r2SCAN+rVV10 predicts that a gain peak (mostly the symmetric Si-H stretch of SiH3 bonded to Ge) in the infrared difference spectrum (after less before, reacting groups only, field normal to the surface, 20 cm-1 line width) of the step Si2H6(g) → SiH3* + SiH3* (at neighbouring atoms of two dimers in one row (bare Si and bare Ge)) on H/Si(001)-(2×1) (fully covered apart from the reacting sites) (cell covering 2.4 square nanometres) (remark: not checked against measurements; this method's intensities are noisy on Si and Ge, and weak ones by twofold or more; the product may have lower forms) has an increase in infrared intensity per cell (equivalent single line of the same height) of 42 km/mol.
rev-vdW-DF2 predicts that 4-atom Al cluster supported on α-cristobalite SiO2(101) with a single-silanol density of 4.9 nm⁻² (most stable configuration found, no reaction with the surface) (remark: the same calculation in r2SCAN+rVV10 missed its lab check; rests on an intact structure that is metastable against reacting with the surface) has an island binding energy per atom with respect to well-separated adatoms (> 0 if bound) of 1.05 eV, an E_form per atom (vs. bulk metal) of 1.60 eV, a cluster binding energy per atom with respect to atoms in vacuum (> 0 if bound) of 1.75 eV and a ΔE of fission into supported clusters of size 2 and 2 of 2.34 eV.
harmonic transition-state theory on RPBE//rev-vdW-DF2 gives the elementary step SiH3CH3* + * → SiH2CH3* + H* on Ru(0001) (remark: a bond is so stretched that an adsorbate may be little more than its pieces; it probably has a faster way to split; no saddle was found on the path; a reactant or product has no intact minimum) a log10 of the reverse reaction rate per site in s⁻¹ at unit coverages and 300 °C of 3.7.
HSE06 on r2SCAN geometries gives a Ga atom (bonded to 4 O; 2.96 Å from the defect) at interstitial H (charge -1; as a hydroxyl; nearest metals Ga at 2.5 Å, Ga at 2.6 Å, Zn at 2.6 Å, Ga at 2.8 Å and Zn at 2.9 Å) in a-InGaZnO4 model prepared by cooling at 270 K/ps (remark: such values missed their lab check; a learned potential made the glass; it may ionize in a larger cell; metals trap two of the electrons, and in HSE06 such forms are almost never as stable as charge +1) a C_Q(⁷¹Ga) of 17.2 MHz.
transition-state theory on rev-vdW-DF2//r2SCAN+rVV10 (no better than guessing on published processes) gives the initial uptake of bis(ethylcyclopentadienyl)ruthenium after the inhibitor diethyl sulfide (100 Pa; a layer with a one-molecule gap in each cell wherever it stays) on bare Ru(0001) versus methylated amorphous SiO2 (SiOCH model) with 2.8 Si-CH3 per nm² and 1.4 OH per nm² (10 Pa precursor partial pressure) (remark: this method missed its lab check on sticking probabilities; first steps on ideal surfaces, not a film's selectivity; one patch of a glass that a learned potential made; the slab may have a lower form; this approach missed its lab check on selectivity; uptake on Ru(0001) is rough; uptake on SiOCH may be too high) a log10 of the ratio of the uptake rate on Ru(0001) to that on SiOCH at 250 °C of 15.5 and a log10 of the ratio of the uptake rate on Ru(0001) to that on SiOCH at 350 °C of 12.3.
rev-vdW-DF2 gives solid Zn(tmeda)(C4H7)2 (C4H7 has SMILES [CH-]=C(C)C) (molecular solid, P21/c, 4 f.u. per primitive cell) a volumetric mass density of 1.217 g/cc and a lattice repeat distance along the unique axis of 11.350 Å.
GGA-PBEsol gives substitutional Ti (W site) at the mixed-character 1/2⟨111⟩ dislocation with 71° between line and Burgers vector in W in No. 229 (slip vector 1/2⟨111⟩ on (110), line sense along ⟨111⟩, one defect per 8.2 Å of dislocation length) a dNN(Ti) in the bulk of 2.73 Å and a Löwdin atomic charge on Ti (bulk) of 0.30 e.
r2SCAN+rVV10//rev-vdW-DF2 predicts that HCl* dissociation to Cl* and H* on the Al-terminated θ-CuAl2(001) surface (remark: the same calculation in rev-vdW-DF2 missed its lab check) has an activation energy (Ea) relative to the adsorbed reactant state of 0.05 eV and a saddle-point energy with respect to the gaseous reactant of -0.18 eV.
PBEsol on HSE06 geometries predicts that a complex of a N vacancy and interstitial H in β-Si3N4 (charge +1, spin 1/2, on the N site with 3 Si at a mean 1.73 Å, about Cs symmetry, nucleus: Si with 3 N at 1.71 to 1.73 Å, with the most spin) (remark: this charge is never the stable one) has a Voronoi spin population of the atom of 0.196 electrons.
r2SCAN+rVV10 predicts that SiMe4 adsorbed on amorphous HfO2 with 6.7 OH per nm² (coverage 0.84 per nm², intact) (remark: one small patch, and a learned potential made the glass) has a q_ads (Bader, net) of 0.01 e and a shift in the local vacuum level above the surface upon adsorption of -0.03 eV.
r2SCAN+rVV10//rev-vdW-DF2 predicts that an adlayer of CH2CHCHCH2 on Ir(211) (1.09 nm² cell) has an average E_ads at 0.9 adsorbates/nm², negative for exothermic adsorption of -3.80 eV, an average E_ads at 1.8 adsorbates/nm², negative for exothermic adsorption of -3.75 eV, an average E_ads at 2.7 adsorbates/nm², negative for exothermic adsorption of -3.32 eV and an average E_ads at 3.7 adsorbates/nm², negative for exothermic adsorption of -2.83 eV.
RPBE ΔSCF on r2SCAN+rVV10 geometries gives a C atom (bonded to 2 H and C, and to Ti of the surface; one of 2 alike) of intact adsorbed C2H4 on clean TiN(100) surface (adsorbed at a surface density of 0.86 × 10¹⁴ per cm²) (remark: not checked against measurements) a ΔBE(C 1s) vs. C bonded to 2 H and C in C2H4(g) after adding Φ of the adsorbate-free surface of -3.59 eV.
rev-vdW-DF2 predicts that the dissociation step *Al(CH3)Br2 → *AlBr2 + *CH3 on the (110) facet of Mo (remark: this method missed its lab check; a lower path, on which other bonds change too, may exist; only an estimate, as no saddle converged; a reactant or product has no intact minimum) has a saddle-point energy with respect to the gaseous reactant of -0.06 eV.
PBEsol on HSE06 geometries predicts that P on Si's site next to a vacancy of C in 4H-SiC in P63mc (4H polytype, charge 0, spin 1/2, on the quasi-cubic site of C and the quasi-cubic site of Si, about Cs symmetry, nucleus: Si with 3 C at 1.89 Å, with the most spin) has a Voronoi spin population of the atom of 0.338 electrons.
rev-vdW-DF2 predicts that the reaction SiBrCH3* → CH3* + SiBr* on Si-terminated NbSi2(10-12) (remark: not checked against measurements) has a ΔE of reaction with adsorbates at infinite separation of -0.56 eV.
HSE gives W on As's site in As2Se3 in C2/m (on the 4i site with 6 Se neighbours at a mean 2.68 Å) a d_min(W–Se), q = +3 of 2.32 Å, a W dopant offset from the lattice site at q = +3 of 0.04 Å, a d_min(W–Se), q = +1 of 2.56 Å, a W dopant offset from the lattice site at q = +1 of 0.17 Å, a d_min(W–As), q = -1 of 2.59 Å and a W dopant offset from the lattice site at q = -1 of 0.58 Å.
scalar-relativistic r2SCAN predicts that a single gas-phase pair of neutral Co and Rh atoms (lowest-energy state found, with respect to the isolated atoms) (remark: not checked against measurements; r2SCAN's free Co atom has a configuration that isn't the lowest in CCSD(T)) has a pair potential V(r) at r = 0.9 Å of 182.3 eV, a pair potential V(r) at r = 1 Å of 109.2 eV, a pair potential V(r) at r = 1.1 Å of 65.48 eV, a pair potential V(r) at r = 1.2 Å of 38.85 eV, a pair potential V(r) at r = 1.3 Å of 22.46 eV and a pair potential V(r) at r = 1.4 Å of 12.39 eV.
PBE0-D3(BJ)/SMD//B3LYP-D4 predicts that Ge–Si bond cleavage in Ge(SiH3)3-SiH3 (a cluster model of SiGe) by OH⁻ in aqueous solution (reactants plus 3 explicit H2O, etchant conc. 1 M, direct non-adduct route) (remark: this method missed its lab check; in ωB97M-V/SMD it lies below a neighboring minimum, so is no barrier from that side) has a Gibbs energy at 25 °C of transition state 1 (Ge–O formation with Ge–Si scission) with respect to the infinitely separated reactants of 124.1 kJ mol⁻¹.
rev-vdW-DF2 predicts that *Co(CH2CHCH2)(CO)3 + *O → *Co(CH2CHCH)(CO)3 + *OH on Co(0001) has a dTS(C-H), breaking bond of 1.47 Å, a length of the forming H-O bond in the transition state of 1.25 Å, a rigid-slab imaginary frequency at the first-order saddle point, given as a positive number of 1501 cm^-1, a Bader charge on the adsorbate in the transition state (net) of -1.95 e and a zero-point energy contribution to the forward activation barrier of -0.14 eV.